{"compound": "MgCoSi", "space_group": "P4/nmm, no. 129", "method": "phonons alone in PBEsol, at 300 K", "electron mean free path λ (300 K) [nm]": 10.4}